First-principles data

According to r²SCAN, Y$_{3}$MnCo$_{8}$ (R3m, No. 160) has a log moment slope with log volume of 0.83 and a hydrostatic bulk modulus of 119 GPa. At the r2SCAN+rVV10 level, Rb$_{2}$MgU$_{2}$S$_{6}$ (C2/m, No. 12) shows an electrons per atom (filled shells, Rb 4p) of 6.0, a band centre from the Fermi level (filled shells, Rb 4p) of -11.80 eV, an electrons per atom (filled shells, U 6d) of 2.4, an electrons per atom (filled shells, U 5f) of 2.9, a band centre from the Fermi level (filled shells, U 5f) of -1.22 eV and an electrons per atom (filled shells, S 3p) of 4.7. At the r2SCAN+rVV10 level, Zr$_{3}$Se$_{4}$ (P6$_{3}$/m, No. 176) shows a colour CIELAB (L*) of 60, a colour CIELAB (a*) of -2, a colour CIELAB (b*) of -1 and a colour CIELAB (C*) of 2. According to r2SCAN with spin–orbit coupling, GeTeSe (P1, No. 1) has a valence spin splitting of 180 meV, a valence spin splitting coefficient α of 0.83 eV Å and a conduction spin splitting of 130 meV.